Simulation summary

Crystal, Symmetry, Functional, Remark, Result
La₃Ni₂As₂N₃, "I4/mmm, no. 139", r²SCAN, -, As 4s PDOS per atom integrated over occupied states 1.4; occupied As 4s band centre relative to EF -11.90 eV; As 4p PDOS per atom integrated over occupied states 3.2; occupied As 4p band centre relative to EF -4.90 eV; N 2p PDOS per atom integrated over occupied states 3.9; occupied N 2p band centre relative to EF -3.16 eV
Ba₂Ir₂Ga, "C2/c, no. 15", r²SCAN, -, heat of formation -0.39 eV/atom
RbSmS₂, "R-3m, no. 166", r2SCAN+rVV10, 4f levels left out, "pressure derivative of the band gap -43.2 meV/GPa; computed derivative of the band gap with respect to ln V 2.01 eV; computed direct band gap deformation potential ∂Eg,dir/∂ln V 2.30 eV; B 46.6 GPa"
Cu₃Ru₄O₁₂, "Im-3, no. 204", r2SCAN+U, -, net spin moment 0.37 μB per atom
spinel Lu₂CdSe₄, -, r2SCAN+rVV10, -, mean atomic volume 27.1 Å³ per atom
RbAgCoBr4, P21/m, r2SCAN+U+rVV10, -, me* 11.00 m₀
TiFe₂Ir, "F-43m, no. 216", r²SCAN, -, mean atomic volume 13.4 Å³ per atom
Sr₂NdCu₂GaO₇, "Ima2, no. 46", r²SCAN, -, electron DOS effective mass 2.0 m₀; effective density of states in the conduction band at 300 K 6.8e+19 cm^-3; gap to the next-higher conduction band in the same spin channel 0.00 eV; valence-band hole effective mass 0.61 m₀; density of states effective mass of holes 2.2 m₀; effective density of states at the valence band edge at 300 K 8.3e+19 cm^-3